Calculated properties

Task: estimate the PBEsol result for the ZrMoN2 (11-20) surface (space group P-6m2, hexagonal) (8.8 Å thick film).
Answer: mean nearest-neighbour distance 2.107 Å, geometric slab thickness excluding atomic radii 7.580 Å and shortest nearest-neighbor distance 1.988 Å

Q: What does PBE give for the (110) surface of BN (space group F-43m) (11.5 Å film)?
A: The mean nearest-neighbour distance is 1.535 Å, the geometric slab thickness excluding atomic radii is 10.25 Å and the shortest nearest-neighbor distance is 1.460 Å.

Task: estimate the PBEsol result for the (100) surface of GeSiO4 (space group Cmmm) (12.1 Å film).
Answer: mean nearest-neighbour distance 1.771 Å, geometric slab thickness excluding atomic radii 11.75 Å and shortest nearest-neighbor distance 1.688 Å

Q: What does PBE+D3(BJ) give for a nanosheet of InTe (space group R3m, rhombohedral) (1 layer thick)?
A: The mean nearest-neighbour distance is 2.825 Å, the thickness d from the bottommost to the topmost atom is 5.598 Å and the unit cell dimension a is 4.315 Å.

Q: What does PBEsol give for the FeB4 (010) surface (space group Pnnm, orthorhombic) (5.3 Å thick film)?
A: The mean nearest-neighbour distance is 1.730 Å, the geometric slab thickness excluding atomic radii is 4.645 Å and the shortest nearest-neighbor distance is 1.619 Å.

Task: estimate the PBE+D3(BJ) result for a nanosheet of ordered BiSbS0.5Te0.5Se2 (space group Pm, monoclinic) (2 monolayers).
Answer: mean nearest-neighbour distance 2.830 Å, thickness d from the bottommost to the topmost atom 16.79 Å and average interlayer distance d 9.618 Å

Q: What does PBE give for the LaIr2As2 (100) surface (space group P4/nmm, tetragonal) (6.5 Å thick film)?
A: The mean nearest-neighbour distance is 2.600 Å, the geometric slab thickness excluding atomic radii is 4.779 Å and the shortest nearest-neighbor distance is 2.416 Å.

Task: estimate the PBEsol result for the HfNb2CN2 (001) surface (space group Immm, orthorhombic) (4.7 Å thick film).
Answer: mean nearest-neighbour distance 2.157 Å, geometric slab thickness excluding atomic radii 3.079 Å and shortest nearest-neighbor distance 2.113 Å

Task: estimate the PBEsol result for the (11-20) surface of MgY2C2 (space group P-6m2) (7.5 Å film).
Answer: mean nearest-neighbour distance 2.241 Å, geometric slab thickness excluding atomic radii 5.619 Å and shortest nearest-neighbor distance 2.056 Å

Q: What does PBEsol give for the Li2Si (11-20) surface (space group R-3m, rhombohedral) (4.3 Å thick film)?
A: The mean nearest-neighbour distance is 2.451 Å, the geometric slab thickness excluding atomic radii is 2.389 Å and the shortest nearest-neighbor distance is 2.266 Å.

Task: estimate the PBE result for the Hf6C5 (110) surface (space group C2/m, monoclinic) (4.7 Å thick film).
Answer: mean nearest-neighbour distance 2.158 Å, geometric slab thickness excluding atomic radii 3.646 Å and shortest nearest-neighbor distance 2.114 Å

Task: estimate the PBEsol result for the (111) surface of W (space group Pm-3n) (5.5 Å film).
Answer: mean nearest-neighbour distance 2.592 Å, geometric slab thickness excluding atomic radii 3.845 Å and shortest nearest-neighbor distance 2.582 Å

Task: estimate the PBE+D3(BJ) result for a sheet of Hf2P3I3 (space group Pm) (1 layer).
Answer: mean nearest-neighbour distance 2.620 Å, thickness d from the bottommost to the topmost atom 6.509 Å, unit cell dimension a 3.814 Å and unit cell dimension b 5.854 Å

Task: estimate the PBEsol result for a nanosheet of ordered In0.5Ga0.5Se0.75S0.25.
Answer: mean nearest-neighbour distance 2.511 Å, thickness d from the bottommost to the topmost atom 5.142 Å, unit cell dimension a 3.819 Å, unit cell dimension b 6.610 Å, mean bond length at the S site for 3-fold coordination 2.404 Å and mean bond length at the Se site for 3-fold coordination 2.568 Å

Task: estimate the PBE result for the Mg3O2Se (11-20) surface (space group P-3m1, trigonal) (8.3 Å thick film).
Answer: mean nearest-neighbour distance 2.152 Å, geometric slab thickness excluding atomic radii 8.124 Å and shortest nearest-neighbor distance 2.024 Å

Q: What does LDA give for the HfTaSi4 (100) surface (space group Pmma, orthorhombic) (5.4 Å thick film)?
A: The mean nearest-neighbour distance is 2.492 Å, the geometric slab thickness excluding atomic radii is 3.852 Å and the shortest nearest-neighbor distance is 2.339 Å.

Task: estimate the PBEsol result for the (11-20) surface of RuCo (space group R-3m) (7.7 Å film) (remark: not the ground state).
Answer: mean nearest-neighbour distance 2.445 Å, geometric slab thickness excluding atomic radii 6.236 Å and shortest nearest-neighbor distance 2.403 Å

Q: What does PBE give for a film with its surfaces parallel to the (001) planes of ordered W0.5Mo0.5 (thickness ≈ 9 Å, indexed as {110} in the underlying cubic cell, Ta substituted for the outermost Mo)?
A: The mean nearest-neighbour distance is 2.696 Å, the thickness d from the bottommost to the topmost atom is 6.818 Å and the nearest-neighbor distance between a substituted site and the rest of the film is 2.750 Å.

Task: estimate the PBEsol result for the wurtzite MgTe (10-10) surface (space group P6_3mc, hexagonal) (11.9 Å thick film).
Answer: mean nearest-neighbour distance 2.738 Å, geometric slab thickness excluding atomic radii 9.760 Å and shortest nearest-neighbor distance 2.668 Å

Q: What does PBEsol give for the Rh2O3(II)-type In2O3 (010) surface (8.3 Å thick film)?
A: The mean nearest-neighbour distance is 2.108 Å, the geometric slab thickness excluding atomic radii is 7.759 Å and the shortest nearest-neighbor distance is 2.022 Å.

Q: What does PBEsol give for the (100) surface of LaFeGe3 (space group I4mm) (6.5 Å film)?
A: The mean nearest-neighbour distance is 2.501 Å, the geometric slab thickness excluding atomic radii is 4.507 Å and the shortest nearest-neighbor distance is 2.282 Å.

Task: estimate the PBEsol result for a film with its surfaces parallel to the (100) planes of ordered Mg0.8Zn0.2O (thickness ≈ 9 Å, indexed as {211} in the underlying cubic cell, Sn substituted for the outermost Mg).
Answer: mean nearest-neighbour distance 2.020 Å, thickness d from the bottommost to the topmost atom 8.173 Å and nearest-neighbor distance between a substituted site and the rest of the film 2.113 Å

Task: estimate the PBE result for a film with its surfaces parallel to the (010) planes of PdNiGeSi (about 12 Å thick, orientation given in the ordered crystal's axes, with platinum in place of the outermost germanium).
Answer: mean nearest-neighbour distance 2.371 Å, thickness d from the bottommost to the topmost atom 10.34 Å and nearest-neighbor distance between a substituted site and the rest of the film 2.425 Å

Q: What does r2SCAN give for the ordered Sc0.5In0.5N (010) surface (space group Pmmn, orthorhombic) (9.2 Å thick film)?
A: The mean nearest-neighbour distance is 2.248 Å, the geometric slab thickness excluding atomic radii is 6.941 Å and the shortest nearest-neighbor distance is 2.178 Å.

Task: estimate the PBE+D3(BJ) result for a nanosheet of Ta2WS6 (space group Cm, monoclinic) (1 layer thick).
Answer: mean nearest-neighbour distance 2.433 Å, thickness d from the bottommost to the topmost atom 3.126 Å and unit cell dimension a 5.659 Å

Task: estimate the PBEsol result for the AuCuSn2 (10-10) surface (space group P-3m1, trigonal) (11.0 Å thick film).
Answer: mean nearest-neighbour distance 2.642 Å, geometric slab thickness excluding atomic radii 9.403 Å and shortest nearest-neighbor distance 2.612 Å

Task: estimate the PBEsol result for the Hf2Au (001) surface (space group I4/mmm, tetragonal) (17.3 Å thick film).
Answer: mean nearest-neighbour distance 2.923 Å, geometric slab thickness excluding atomic radii 15.13 Å and shortest nearest-neighbor distance 2.913 Å

Task: estimate the PBEsol result for the HfTiN (100) surface (space group Pmn2_1, orthorhombic) (7.8 Å thick film).
Answer: mean nearest-neighbour distance 2.046 Å, geometric slab thickness excluding atomic radii 6.151 Å and shortest nearest-neighbor distance 1.925 Å

Q: What does PBEsol give for the ordered In0.5Al0.5P0.25As0.75 (010) surface (space group Cm, monoclinic) (6.2 Å thick film)?
A: The mean nearest-neighbour distance is 2.454 Å, the geometric slab thickness excluding atomic radii is 4.779 Å and the shortest nearest-neighbor distance is 2.366 Å.

Q: What does PBE give for the (0001) surface of α-Zr (space group P63/mmc) (5.2 Å film)?
A: The mean nearest-neighbour distance is 2.956 Å, the geometric slab thickness excluding atomic radii is 2.295 Å and the shortest nearest-neighbor distance is 2.956 Å.

Task: estimate the PBE result for the ordered CuIn0.5Al0.5Se2 (11-20) surface (space group P-3m1, trigonal) (7.9 Å thick film).
Answer: mean nearest-neighbour distance 2.375 Å, geometric slab thickness excluding atomic radii 8.087 Å and shortest nearest-neighbor distance 2.301 Å

Task: estimate the PBEsol result for the (100) surface of CeRuPO (space group P4/nmm) (6.0 Å film).
Answer: mean nearest-neighbour distance 2.254 Å, geometric slab thickness excluding atomic radii 4.037 Å and shortest nearest-neighbor distance 2.219 Å